DFT results

* Ag2LiCl2Br (P3m1, no. 156): PBE+D3 (remark: doubtful: it includes the strain energy of another functional's geometry) enthalpy of formation -1.03 eV atom⁻¹
* TaW(100) surface (Cmmm, no. 65), 9.6 Å thick film: GGA-PBE (remark: doubtful: it includes the strain energy of another functional's geometry) surface energy per unit area 3.49 J/m2
* SeS (P4/mmm, no. 123): PBEsol+D3(BJ) (remark: doubtful: the cell and its end members may not have kept one structure) alloy formation energy referenced to the Pm-3m phases of selenium and sulfur 10.51 meV/atom
* GaAl3PSb3 (Pm, no. 6): PBEsol+D3 calculated bandgap 0.38 eV
* rhombohedral WS2, two-dimensional crystal, 4-layer: PET-OMat-S+D3(BJ) (machine-learned potential) cleaving energy 0.54 J/m2
* RbNiCl3 (P63/mmc, no. 194): mBJ maximum local spin moment 1.725 μ_B [expt.: ordered moment 1.6 μB (for Ni, extrapolated to 0 K)]
* CoNiSi4 (R-3m, no. 166): GGA-PBEsol lattice parameter a 3.771 Å, unit-cell edge length c 18.49 Å, crystallographic density D_x 5.032 g/cm^3, avg. NN distance r_NN 2.291 Å, minimum distance between any two atoms 2.276 Å
* Au2AgSn (P-6m2, no. 187), Sn-site As, 1 in every 8 substituted: GGA-PBE density of electronic states g(E) within roughly 0.4 eV on either side of the Fermi level 0.431 states/eV per atom
* NbSnS4 (P2/m, no. 10), neutral Sn self-interstitial, 24-atom supercell, elemental reference states: r2SCAN+D3(BJ)-ATM formation energy E_f 0.02 eV
* In3GaAs4 (Amm2, no. 38): GGA-PBEsol Voigt–Reuss–Hill shear modulus 28.63 GPa, Hill-averaged Young's modulus 73.74 GPa, Hill-averaged Poisson ratio 0.288, empirical-model Hv 4.323 GPa, polycrystalline longitudinal elastic wave velocity v_l 4.168 km s⁻¹, polycrystalline shear wave velocity 2.275 km s⁻¹
* ZrTiSi4(110) surface (F222, no. 22), 4.3 Å thick film: GGA-PBE density of electronic states g(E) within roughly 0.2 eV on either side of the Fermi level 0.464 states/eV per atom
* TiTaSi4(010) surface (Amm2, no. 38), 3.5 Å thick film: r2SCAN+SOC workfunction 4.73 eV